First-principles data

compound; symmetry; case; theory; remark; result
initially clean amorphous InGaZnO₄ with 3.4 adsorbed H atoms per nm²; -; 1.16 nm^2 surface supercell; r2SCAN+rVV10; "a rebuilt layer, which a real surface needn't reach; one patch of a glass that a learned potential made"; "avg. Bader partial charge prior to modification, surface O binding 1 added H -1.21 e; Q_Bader (mean, after modification) of surface O bonded to 1 added H -1.29 e; mean length of the intact back bonds to Ga, In before the modification (surface O bonded to 1 H of the added atoms) 1.867 Å; mean length of the intact back bonds to Ga, In after the modification (surface O bonded to 1 H of the added atoms) 2.034 Å"
NiAl(110) slab, initially bare, with N surface coverage of 4.3 atoms per square nanometre; -; 0.92 nm^2 surface supercell; r2SCAN+rVV10; a rebuilt layer, which a real surface needn't reach; "avg. Bader partial charge prior to modification, surface Ni binding 1 added N -1.81 e; Q_Bader (mean, after modification) of surface Ni bonded to 1 added N -0.72 e; mean Ni–Al back-bond length before modification, for back bonds that stay intact, surface Ni bonded to 1 of the added N 2.445 Å; post-modification average Ni–Al back-bond distance (unbroken bonds) at surface Ni sites with 1 added N 2.555 Å"
reaction CuFCl(g) + e⁻ → CuF⁺(g) + Cl(g) + 2e⁻; -; -; ωB97M-V//ωB97X-D3(BJ); not checked against measurements; 0 K thermochemical threshold energy 13.25 eV
the gas-phase dissociation Ge(SiCl3)Cl3⁺ → Ge(SiCl3)Cl2 + Cl⁺; -; -; ωB97M-V//ωB97X-D3(BJ); not checked against measurements; 0 K dissociation energy 6.85 eV
m-HfO₂ (010) slab in vacuum (P21/c, 6 cation layers); -; NH₃ adsorbed on both faces, 2 per 26 Å² on each; r2SCAN+rVV10; not checked against measurements; "⟨M–NH₂⟩ bond length for surface NH₂ shared by 2 metal centers 2.23 Å; average Bader charge of surface NH₂ bonded to 2 cations -0.61 e; mean NH₃–cation bond distance for surface NH₃ with 1 cation neighbour 2.41 Å; mean net Bader charge of NH₃ attached to 1 cation at the surface 0.06 e; mean cation–O bond length for 2-coordinate O at the surface 2.02 Å; mean Bader charge of 2-coordinate oxygen at the surface -1.28 e"
bare Ru(0001); -; "reaction Co(C5H5)(CO)* → Co(C5H5)* + CO* (further dissociation; following CoCp(CO)2 → Co(C5H5)(CO)* + CO*; the grafted Co is bonded to three Ru of the surface), 1.01 nm² cell"; RPBE//r2SCAN+rVV10; not checked against measurements; energy change of the reaction 0.21 eV
reaction CF₃COF(g) + e⁻ → CF₂CFO⁺(g) + F(g) + 2e⁻; -; parent molecule: trifluoroacetyl fluoride; r2SCAN-D4//ωB97X-D3(BJ); -; 0 K thermochemical threshold energy 14.43 eV
bare W(110); -; "reaction HfCp(NMe2)3 → C11H22HfN3* + H* (by C-H scission; HfCp(NMe2)3 = (cyclopentadienyl)tris(dimethylamido)hafnium) at a full inhibitor layer of ethanol (bound by EtOH → C2H5O* + ½ H2; 6.7 per nm²), less one molecule per cell,, 1.48 nm² cell"; r2SCAN+rVV10; "not checked against measurements; the inhibitors move aside, over an unknown barrier; the reference layer relaxed to a lower form"; "transition-state level, with the zero of energy at the separated reactants 1.43 eV; activation barrier from the adsorbed state 2.24 eV; shift of the transition-state energy by the inhibitor, inhibited less uninhibited surface, each at its best site 4.64 eV"
gaseous NiO2; -; name: nickel dioxide; ωB97X-D3(BJ); a ground state's spin is unsure; "ω_1 (harmonic, 4 modes in ascending order) 115 cm-1; ω_2 (harmonic, 4 modes in ascending order) 225 cm-1; ω_3 (harmonic, 4 modes in ascending order) 610 cm-1; ω_4 (harmonic, 4 modes in ascending order) 631 cm-1"
Al(N(CH3)2)(CH3)2 adsorbed on Al-terminated γ-TiAl(110); -; -; detailed balance with unit sticking on r2SCAN+rVV10//rev-vdW-DF2; "the same calculation in rev-vdW-DF2 missed its lab check on binding energies; some starts fell apart, so it may be short-lived; the slab's lower magnetic state isn't used"; "log10(k_des/s⁻¹) at 200 °C -0.8; log10(k_des/s⁻¹) at 300 °C 2.7; log10(k_des/s⁻¹) at 400 °C 5.1"
wurtzite-structure AlN containing 16.7 at.% zinc and 16.7 at.% silicon relative to total cations; -; (0001) film, +1% biaxial strain, one Al₃₂Zn₈Si₈N₄₈ SQS; r2SCAN+rVV10; the same calculation in HSE06 missed its lab check; calculated E_g (counting any defect levels) 3.05 eV
C16 CuAl₂; -; Si-on-Cu substitution (Si_Cu); r2SCAN meta-GGA; not checked against measurements; "Ω_rel 4.0 Å3; biaxial strain coefficient of the formation energy, (001) plane, tensile strain positive -3 meV/%; dE_f/dε (uniaxial stress ∥ [100], tensile ε > 0) -1 meV/%"
the reaction SiH4* → SiH3* + H* on Rh(111) precovered with 4.0 Cl per nm²; -; 1.01 nm² cell; RPBE//rev-vdW-DF2; "an adsorbed state may be short-lived; it may split as it lands; no saddle was found on the path; further bonds break past the saddle; the reactant is unbound in this method, so this means little"; barrier along the proposed path, relative to the adsorbed reactant 0.08 eV
GaN; -; As-on-Ga substitution (As_Ga), charge +1, spin 1/2, about C3v symmetry, nucleus: N with 3 Ga at 1.93 Å and 1 As at 2.16 Å, with the most spin; PBEsol on HSE06 geometries; this charge is never the stable one; "¹⁴N isotropic hyperfine coupling constant 83.1 MHz; ¹⁴N anisotropic hyperfine constant b (A∥ = a + 2b) 13.9 MHz; e²Qq/h (¹⁴N) 1.09 MHz; N↑ − N↓ in the atom's Voronoi cell 0.290 electrons"
reaction W(CO)₃(N₂)(g) + e⁻ → W(CO)₂(N₂)⁻(g) + CO(g); -; -; ωB97M-V//ωB97X-D3(BJ); not checked against measurements; 0 K thermochemical threshold energy 0.80 eV
freestanding corundum-type Ga₂O₃ (α phase, R3̄c) nanosheet with (011̄2) faces and a thickness of 8 cation layers; -; Miller indices referred to a 5.0 × 5.0 × 13.4 Å cell, 1 HF adsorbed per 27 Å² surface cell on each side; r2SCAN+rVV10; not checked against measurements; "(d_1,2 − d_bulk)/d_bulk for cation planes numbered from the surface (mean over both sides of the slab) -0.3 %; (d_2,3 − d_bulk)/d_bulk for cation planes numbered from the surface (mean over both sides of the slab) 0.7 %; (d_3,4 − d_bulk)/d_bulk for cation planes numbered from the surface (mean over both sides of the slab) -0.3 %; (d_4,5 − d_bulk)/d_bulk for cation planes numbered from the surface (mean over both sides of the slab) -0.2 %"
gaseous NMe2Pr; -; name: N,N-dimethylpropylamine; binary-encounter-Bethe (BEB) theory on Hartree-Fock orbitals with an ωB97M-V threshold; -; peak total electron-impact ionisation cross-section 15.9 Å²
zinc-blende AlP; F-43m; O on P's site, charge +1, O relaxed off the site, no free-carrier scattering, 1e20 defects/cm³; PBEsol (partly with r2SCAN force constants) + T-matrix and Boltzmann transport; "the same calculation in r2SCAN missed its lab check on dopants that give free carriers; the defect's scattering is probably a little low"; "phonon heat conductivity at a temperature of 200 K 59.0 W m-1 K-1; phonon heat conductivity at a temperature of 400 K 32.3 W m-1 K-1; phonon heat conductivity at a temperature of 600 K 22.8 W m-1 K-1"
a Si dangling bond (backed by two Si and one O) near the interface of Al2O3 on Si(001); -; 0.6 Å into the Si from interface 1, the upper (001) face of Si against Al2O3, total charge 0, reaction: Si• + H2O → Si-OH + H; RPBE; "one path at one site in one model; the released atom ends up bonded, not free; an end point may not be fully relaxed; more than one step, with one saddle converged; not checked against measurements"; activation energy of the reverse reaction 0.55 eV
(0001)-oriented graphite; -; one impact of a neutral 56 eV Ar atom, incident along the normal, aimed at a point 0.1 Å from the middle of the widest gap between the top atoms, on a line that passes 1.32 Å from C at the top and 1.36 Å from C at the top, slab at 0 K; r2SCAN molecular dynamics; "the total energy wasn't well conserved; one trajectory, not a mean"; max. recoil energy (target C atoms) 6.98 eV
H adatom on free-standing monolayer 2H-MoS₂; -; -; HSE06 hybrid DFT; -; "stable defect charge q (E_F = midgap) 1 e; highest stable charge state 1 e; most negative stable charge state -1 e"
a-Al₂O₃ (7.2 OH/nm²); -; "MoO2Cl2 adsorbed on a full inhibitor layer of methanethiol (bound by MeSH + OH* → CH3S* + H2O; 4.5 per nm²), simulation cell cross-section 1.11 nm²"; optB88-vdW//r2SCAN+rVV10; "not checked against measurements; includes a rearrangement of the surface; one patch of a glass that a learned potential made; the slab has a lower form"; adsorption energy for molecular (undissociated) adsorption, negative if favourable -1.16 eV
interstitial F in amorphous In-Ga-Zn oxide (In:Ga:Zn = 2:2:1); -; at a site where it rests at charge -1 as a fluoride ion, with F bonded to In at 2.20 Å, In at 2.28 Å, Zn at 2.29 Å, Fermi level at the conduction band minimum, against ½F2; HISS; "a learned potential made the glass; not checked against measurements; one site in one model"; ΔE_f (charge -1) -3.53 eV
gaseous CrCl2; -; name: chromium dichloride; CCSD(T)//ωB97X-D3(BJ); "not checked against measurements; spin-contaminated"; VIE 10.17 eV
Al₀.₈₃Sc₀.₁₇N in the NaCl (B1) structure containing 16.7% lutetium on the metal sites; -; cell and ions relaxed to zero stress, single Al₃₂Sc₈Lu₈N₄₈ SQS cell; HSE06 on r2SCAN+rVV10 geometries; this method missed its lab check; calculated E_g (counting any defect levels) 2.27 eV
vapor-phase conversion of TaF₅ to Ta(N(CH₃)₂)F₄ by ligand exchange with SiH₃N(CH₃)₂ (byproduct SiH₃F); -; -; transition-state theory with Eckart tunneling on r2SCAN-D4//ωB97X-D3(BJ); "not checked against measurements; overstated, as the saddle lies below the reactants"; "log10 k_HPL at 100 °C (k in cm³/molecule/s) -13.1; log10 k_HPL at 200 °C (k in cm³/molecule/s) -13.6; log10 k_HPL at 300 °C (k in cm³/molecule/s) -13.9; log10 k_HPL at 400 °C (k in cm³/molecule/s) -14.1"
the gas-phase ion-pair formation e⁻ + SnEt → Sn⁻ + C2H5⁺ + e⁻; -; -; B2GP-PLYP-D3(BJ)//ωB97X-D3(BJ); not checked against measurements; 0 K thermochemical threshold energy 9.00 eV
gas-phase reaction BiH2(OH) → BiH + H2O; -; -; transition-state theory on ωB97M-V//PBE0-D3(BJ); "not checked against measurements; the products need a change of spin"; "log10 k∞ (s⁻¹) at 200 °C -4.4; log10 k∞ (s⁻¹) at 300 °C -1.3; log10 k∞ (s⁻¹) at 400 °C 0.9"
RuAl(110) (clean surface); -; "C atom (bonded to 3 H and N; one of 4 alike) of intact adsorbed SiMe2(NMe2)2, at a coverage of 1.00/nm²"; r2SCAN ΔSCF on r2SCAN+rVV10 geometries; not checked against measurements; initial-state part of the C 1s shift (relative to C bonded to 3 H and N in gaseous SiMe2(NMe2)2, after adding the adsorbate-free surface's work function) 1.73 eV
adsorbed CCHCHCC on Mo(111); -; -; rev-vdW-DF2; -; "nearest surface Mo distance from adsorbate C 2.10 Å; longest carbon-carbon bond length in the adsorbate 1.45 Å; longest C-H bond length in the adsorbate 1.10 Å"
HNEtMe adsorbed on bare C54-TiSi2(001); -; non-dissociative adsorption, θ = 0.64 nm⁻²; rev-vdW-DF2; "not checked against measurements; the thin slab distorts; the surface is metastable, as it has a lower form"; energy of adsorption, negative when adsorption is favorable -1.38 eV
the gas-phase reaction Zr(NMe2)3(OtBu) → Zr(NMe2)3(OH) + Me2C=CH2; -; -; PBE0-D3(BJ); not checked against measurements; "enthalpy of reaction at 298 K 79.8 kJ/mol; reaction entropy change at 298 K, 1 bar 205 J/(mol K)"